First-principles data

Al8 Fe4 Y1 (I4/mmm) | r²SCAN | bulk modulus: 118 GPa
As2 N1 S1 Sr6 (P21/c) | r2SCAN+rVV10 | field gradient Vzz (As): -4.08 ×10²¹ V/m² | field gradient's asymmetry (As): 0.43 | quadrupole coupling size (As): 30.7 MHz | highest NQR line (As): 15.8 MHz | field gradient Vzz (N): -1.40 ×10²¹ V/m² | field gradient's asymmetry (N): 0.78
Eu2 O7 Sb1 V1 (Ima2) | r²SCAN | states at the Fermi level: 0.92 per eV per atom
Tl3Cr2SbSe6 (C2/m) | r2SCAN+rVV10 | field gradient Vzz (Cr): 0.44 ×10²¹ V/m² | field gradient's asymmetry (Cr): 0.53 | quadrupole coupling size (Cr): 1.59 MHz | highest NQR line (Cr): 0.831 MHz | field gradient Vzz (Sb): -1.67 ×10²¹ V/m² | field gradient's asymmetry (Sb): 0.42
Ba3 O5 V1 (P4/ncc) | HSE | computed band gap: 2.5 eV
Au8Ga2Sn (C2/m) | r²SCAN | electrons per atom (filled shells, Au 5d): 9.7 | band centre from the Fermi level (filled shells, Au 5d): -4.59 eV | electrons per atom (filled shells, Ga 4s): 1.4 | band centre from the Fermi level (filled shells, Ga 4s): -6.80 eV | electrons per atom (filled shells, Ga 4p): 2.4 | band centre from the Fermi level (filled shells, Ga 4p): -4.19 eV
Ba3 Ga2 In1 O8 (C2/m) | r²SCAN | electrons per atom (filled shells, Ga 4s): 0.5 | band centre from the valence band top (filled shells, Ga 4s): -5.01 eV | electrons per atom (filled shells, Ga 4p): 0.9 | band centre from the valence band top (filled shells, Ga 4p): -2.77 eV | electrons per atom (filled shells, O 2p): 5.1 | band centre from the valence band top (filled shells, O 2p): -1.44 eV
Cl6 Fr2 Mo1 Na1 (Fm-3m) | r2SCAN+U+rVV10 | largest spin moment within a sphere: 2.15 μB
As2 Br1 La3 O7 (P42/mnm) | r²SCAN | electrons per atom (filled shells, As 4p): 1.8 | band centre from the valence band top (filled shells, As 4p): -3.86 eV | electrons per atom (filled shells, O 2p): 4.8 | band centre from the valence band top (filled shells, O 2p): -2.97 eV | electrons per atom (filled shells, Br 4p): 5.4 | band centre from the valence band top (filled shells, Br 4p): -2.49 eV
Ga3 La2 Rh1 Zn4 (P-4m2) | r²SCAN | states at the Fermi level per eV per atom of its element (La 5d): 0.64 | states at the Fermi level per eV per atom of its element (La 4f): 0.085 | states at the Fermi level per eV per atom of its element (Rh 4d): 0.71 | states at the Fermi level per eV per atom of its element (Zn 3d): 0.014 | states at the Fermi level per eV per atom of its element (Ga 4s): 0.037 | states at the Fermi level per eV per atom of its element (Ga 4p): 0.39
Mg1 Sc2 Zr1 (P4mm) | r²SCAN | plasma frequency: 1.95 eV | rms Fermi velocity: 2.74 ×10⁵ m/s | resistivity times mean free path: 38.1 ×10⁻¹⁶ Ω m² | lowest plasma frequency: 0.36 eV | highest plasma frequency: 2.38 eV | resistivity times mean free path along best axis: 25.7 ×10⁻¹⁶ Ω m²
Rh2 Ta1 Zn1 (I4/mmm) | r²SCAN | wavelength (dip in reflectance): 430 nm | reflectance (dip in reflectance): 48 %